DFT results

substitutional Zr on the Ru site in amorphous Ru70Ta30 (sample mean, one value per site) was studied in RPBE on r2SCAN geometries (remark: not checked against measurements; a learned potential made the glass; some hops differ from the host atom's; only 2 sites gave a value; sites were chosen for an easy hop of the host's atom), where its defect-pair binding energy with a neighbouring V_Ru (positive: attractive, negative: repulsive) equals 0.91 eV.